Simulation summary

Compound  System  Functional  Remark  Stable charge state at the VBM of amorphous InGaZnO4 [e]  Stable charge state with the Fermi level at the conduction band minimum of a-InGaZnO4 [e]
oxygen vacancy near the a-SiO2/a-InGaZnO4 interface  within non-crystalline InGaZnO4, 2.2 Å from interface no. 1  HSE06  one site in one model; shallow levels aren't counted; a lower structure may be missing  2  0.00